r2SCAN0 gives Bi-I a lattice parameter a of 4.463 Å and a c-axis length of 12.779 Å. As measured, it has a = 4.535, c = 11.814 Å (A7, hexagonal axes).

HSEsol gives orthorhombic FeErO3 a high-frequency dielectric constant of 5.03.